reaction TiI₄* + AlH₃* → AlH₃I* + TiI₃* on the Al-terminated Al₃Ti(110) surface by rev-vdW-DF2 (remark: this method puts whole depositions too far uphill) → reaction energy with each species adsorbed separately -0.13 eV
bare Cu(111) slab, reaction [C2H4]H* + RuO4 → [C2H4]ORuO2(OH)* at a full inhibitor layer of iodoethane (bound by EtI → C2H5* + I*; 2.7 per nm²), surface cell area 1.48 nm² by optB88-vdW//r²SCAN+rVV10 (remark: not checked against measurements) → ΔE_r for forming the adsorbed products from the non-interacting reactants -2.78 eV
elementary step CH₃N(CH)CH* → CH₃NCH* + CH* on RhAl(110) with mixed Al/Rh termination by r²SCAN+rVV10//rev-vdW-DF2 (remark: not checked against measurements) → reaction energy with each species adsorbed separately -0.33 eV
sp²-hybridized amorphous BN, reaction B-N + NH3 → B-NH2 + H-N of one molecule with one B-N bond, averaged over 3 representative bonds by r²SCAN on r²SCAN+rVV10 geometries (remark: the same calculation in r2SCAN+rVV10 missed its lab check on reaction energies; the glass is a bond-switching model; at some sites the attacked bond doesn't fully break) → reaction energy ΔE referenced to the isolated molecule and the bare glass, negative if favorable 0.31 eV
reaction Mo(N(CH3)2)(NH)* → Mo(HN(CH3)2)N* on Mo/N-terminated β-Mo2N(001) by optB88-vdW//rev-vdW-DF2 (remark: this method puts whole depositions too far uphill; the program warned about an electronic state) → reaction energy with each species adsorbed separately 0.71 eV
HCOOH(ads) → COOH(ads) + H(ads) on Mo(110) at a Br precoverage of 5.3 nm⁻², supercell area of 1.12 nm² by optB88-vdW//rev-vdW-DF2 (remark: not checked against measurements; the layer rearranges into a higher form than its reference, and a lower one may exist) → reaction energy with each species adsorbed separately -0.52 eV
otherwise clean Si₀.₇₅Ge₀.₂₅(001)-2x1, reaction Cl* + H* → HCl(g) (recombinative desorption) at neighbouring atoms of two dimers in one row (Si-Cl and Si-H), 2.41 nm² supercell by r²SCAN+rVV10 (remark: not checked against measurements; one random arrangement of the alloy) → net reaction energy to the desorbed, separated products 2.68 eV
bare W(110) slab, reaction [S]* + SiH(NMe2)3 → NMe2* + [S]SiH(NMe2)2* (SiH(NMe2)3 = tris(dimethylamino)silane) at a full inhibitor layer of butanethiol (bound by BuSH → C4H9* + S* + ½ H2; 2.7 per nm²), surface cell area 1.48 nm² by optB88-vdW//r²SCAN+rVV10 (remark: not checked against measurements) → ΔE_r for forming the adsorbed products from the non-interacting reactants 0.64 eV
amorphous SiO2 of ordinary density, built by bond switching, reaction Si-O + HF → Si-F + H-O of one molecule with one Si-O bond, lowest found in a search over such bonds by r²SCAN on r²SCAN+rVV10 geometries (remark: the same calculation in r2SCAN+rVV10 missed its lab check on reaction energies; the glass is a bond-switching model) → reaction energy ΔE referenced to the isolated molecule and the bare glass, negative if favorable -1.15 eV
surface reaction AlH₂Cl_ads → AlHCl_ads + H_ads on single-crystal Ru(0001) by RPBE//rev-vdW-DF2 (remark: this method puts whole depositions too far uphill) → reaction energy with each species adsorbed separately -0.04 eV
surface reaction CH₂C(CH₂)OH_ads → CH₂C(CH)OH_ads + H_ads on single-crystal Ir(111) by r²SCAN+rVV10//rev-vdW-DF2 (remark: not checked against measurements) → reaction energy with each species adsorbed separately -0.11 eV
OSG (SiCOH) with one methyl group per Si atom (modeled as Si₂₂C₂₂O₃₃H₆₆), reaction Si-O + H2O → Si-OH + H-O of one molecule with one Si-O bond, site selected as typical, Si–O distance 1.63 Å, first shell of 3 O and 1 C for the attacked Si and 2 Si for the leaving O, Si–O–Si = 130° by r²SCAN+rVV10 (remark: this method missed its lab check on reaction energies; the glass is a bond-switching model) → reaction energy ΔE referenced to the isolated molecule and the bare glass, negative if favorable -0.01 eV